Computed values

## SnS-type Janus monolayer Ge2STe having Ge–S atoms on the top face and Ge–Te atoms on the bottom face, whole-layer polarization reversal at constant lattice, s the path length counting all atoms
r2SCAN+rVV10 results
remark: not checked against measurements; the gap closes away from the polar form, so it's sensitive to the k-mesh
ΔE(s = 0 → 5.11 Å): 0.2 meV per 4-atom cell